Computed values

## NaCaMnBr6 [P312]
r2SCAN+U+rVV10 results
formation energy from the elements: -1.51 eV/atom

## VRuRh6 [P4/mmm]
r2SCAN meta-GGA results
C_abs/V of a small sphere in water (400–700 nm): 6.0 μm²/μm³
C_abs/V of a small sphere in water (700–1350 nm): 1.9 μm²/μm³

## Co2Pd [Fd-3m]
r2SCAN meta-GGA results
Co local moment: 2.09 μB
Pd local moment: 0.26 μB

## SrLaO2(O2) [Cm]
r2SCAN meta-GGA results
modulus of rigidity: 26.9 GPa
Young's modulus (Y): 71.2 GPa
Poisson's ratio ν: 0.32
crystallographic density D_x: 4.85 g/cm^3
bulk modulus (K): 62.5 GPa
universal anisotropy: 0.70

## Ni3GeSe5 [P2/m]
r2SCAN meta-GGA results
average partial charge on nickel by Bader partitioning: 0.41 e
average partial charge on germanium by Bader partitioning: 0.41 e
average partial charge on selenium by Bader partitioning: -0.33 e

## Cr2ZrO8 [P-3m1]
r2SCAN+rVV10 results
V_zz at the Cr nucleus: -0.71 ×10²¹ V/m²
asymmetry parameter of the electric field gradient at Cr: 0.00
Cr quadrupolar coupling magnitude: 2.58 MHz
position of the highest-frequency peak in the chromium NQR spectrum: 1.29 MHz
V_zz at the Zr nucleus: 2.50 ×10²¹ V/m²
asymmetry parameter of the electric field gradient at Zr: 0.00

## CaMgIn3 [I-4m2]
r2SCAN meta-GGA results
ρλ along the worst axis: 43.0 ×10⁻¹⁶ Ω m²

## La2RhCuGe2 [P-6m2]
r2SCAN meta-GGA results
B_0: 91 GPa

## Sr2MgPd4As3 [P-4m2]
r2SCAN meta-GGA results
C_abs/V of a small sphere in water (400–700 nm): 27 μm²/μm³
C_abs/V of a small sphere in water (700–1350 nm): 8.6 μm²/μm³

## Hf6NbBi2 [P-62m]
r2SCAN meta-GGA results
reflectance at 450 nm: 51 %
reflectance at 550 nm: 52 %
reflectance at 633 nm: 57 %
reflectance at 650 nm: 56 %

## Ce6Mg23Si [Fm-3m]
r2SCAN meta-GGA results
imaginary dielectric function ε_2 (interband only) at 3 eV: 11
imaginary dielectric function ε_2 (interband only) at 5 eV: 2.9

## Y3Mg3Ag2 [P-62m]
r2SCAN meta-GGA results
remark: metallic, and in good metals electrons carry most of the heat
K/μ: 4.54
longitudinal wave velocity: 3.91 km s⁻¹
transverse acoustic velocity: 1.61 km s⁻¹
v_m: 1.83 km s⁻¹
T_D: 185 K
minimum lattice contribution to the thermal conductivity: 0.46 W/m·K

## Sr2RuTaO6 [C2/m]
r2SCAN meta-GGA results
N(E_F) including spin-orbit coupling: 0.29 per eV per atom

## YCoGa4 [Pmma]
r2SCAN meta-GGA results
ρλ along the worst axis: 46.2 ×10⁻¹⁶ Ω m²

## Cs2LiCdBr5 [Cmc2_1]
HSE06 hybrid DFT results
calculated smallest direct gap: 4.13 eV
calculated E_gap with SO coupling: 4.04 eV

## Y10RuGa3 [P6_3/mmc]
r2SCAN meta-GGA results
avg. Bader vol. (Y): 21.9 Å³
avg. Bader vol. (Ru): 36.9 Å³
avg. Bader vol. (Ga): 36.4 Å³

## Ge3Si2O(PO4)6 [P-31c]
r2SCAN meta-GGA results
B_0: 81 GPa

## CsMn2PuCl8 [R-3]
r2SCAN+U+rVV10 results
formation energy from the elements: -1.95 eV/atom

## zirconium tritelluride (ZrTe3) [P2_1/m]
r2SCAN+rVV10 results
Zr 4d partial density of states at the Fermi level per eV per Zr atom: 0.17
Te 5s partial density of states at the Fermi level per eV per Te atom: 0.016
Te 5p partial density of states at the Fermi level per eV per Te atom: 0.31

## Y2FeSn2 [C2/m]
r2SCAN meta-GGA results
avg. Bader vol. (Y): 17.9 Å³
avg. Bader vol. (Fe): 19.2 Å³
avg. Bader vol. (Sn): 33.0 Å³

## ScRh2Sn [I4/mmm]
r2SCAN meta-GGA results
calculated E_gap with SO coupling: 0.00 eV

## B13C2 [R-3m]
r2SCAN meta-GGA results
wavelength of the reflectance dip: 570 nm
reflectance R(λ_dip): 8 %

## Cs2KPuBr5 [Cmc2_1]
r2SCAN+U results
J_s: 0.18 T

## Y2PdAu3Ge4 [P-4m2]
r2SCAN meta-GGA results
reflectance at 450 nm: 51 %
reflectance at 550 nm: 55 %
reflectance at 633 nm: 56 %
reflectance at 650 nm: 57 %

## CuAl2O4 [I41/amd]
r2SCAN meta-GGA results
conduction-band effective mass parallel to the ab plane: 2.5 m_0
m_e*[001]: 2.6 m_0

## Ca2Cu4SnGe3 [P-4m2]
r2SCAN meta-GGA results
reflectance at 450 nm: 36 %
reflectance at 550 nm: 48 %
reflectance at 633 nm: 62 %
reflectance at 650 nm: 64 %

## Sr2OsH6 [Fm-3m]
r2SCAN shifted to the HSE06 gap results
long-wavelength index of refraction: 2.03
optical dielectric constant: 4.11
n(589 nm): 2.08
V-number: 28
direct absorption onset at α = 1 μm⁻¹: 4.21 eV
calculated absorption onset relative to the band gap: 0.53 eV

## Sr2Ir3PtGe4 [P-4m2]
r2SCAN meta-GGA results
avg. Bader vol. (Sr): 16.9 Å³
avg. Bader vol. (Ir): 23.6 Å³
avg. Bader vol. (Pt): 22.1 Å³
avg. Bader vol. (Ge): 15.6 Å³

## Sr3Pd4P4 [Pmmm]
r2SCAN meta-GGA results
C_abs/V of a small sphere in water (400–700 nm): 19 μm²/μm³
C_abs/V of a small sphere in water (700–1350 nm): 10 μm²/μm³

## Hf6ZnIn2 [P-62m]
r2SCAN meta-GGA results
n(In 5p) per atom summed over filled states: 2.5
normalized first moment of the occupied In 5p projected density of states about E_F: -2.45 eV

## Ta6MoCr [I4/mmm]
r2SCAN meta-GGA results
formation energy from the elements: -0.01 eV/atom

## NaYMnWO6 [P2_1]
r2SCAN+U shifted to the HSE06 gap results
long-wavelength index of refraction: 2.12
optical dielectric constant: 4.48
n(589 nm): 2.20
long-wavelength birefringence: 0.075
double refraction for 589 nm light: 0.103
V-number: 16